First-principles data

At the transition-state theory on HSE06-D3(BJ)//r2SCAN+rVV10 level, the etch step (*N)2(*NH)SiF + HF(g) + H2O(g) → (*N)(*NH)SiF2 + *NH + H2O(g) (HF breaking the Si-N back bond (to *N), with H2O as the proton's relay) on a-Si₃N₄ surface model with 4.3 NH₂ sites and 4.3 NH sites per nm² (reacting Si: initial d(Si-F) = 1.61 Å, d(Si-N) = 1.70, 1.78, 1.82 Å, 1.78 Å bond broken, 1.16 nm² supercell) (remark: r2SCAN+rVV10 missed its lab check on barriers; a lower path may exist; its edge-sharing tetrahedra may be unusually reactive; one patch of a glass that a learned potential made; one site of one small amorphous model; the surface is metastable, as it has a lower form) shows a log10 of the rate constant of crossing the barrier in s⁻¹ (from the adsorbed state, 25 °C) of -15.1, a log10 of the rate constant of crossing the barrier in s⁻¹ (from the adsorbed state, 250 °C) of -3.7 and a log10 of the rate constant of crossing the barrier in s⁻¹ (from the adsorbed state, 600 °C) of 2.4.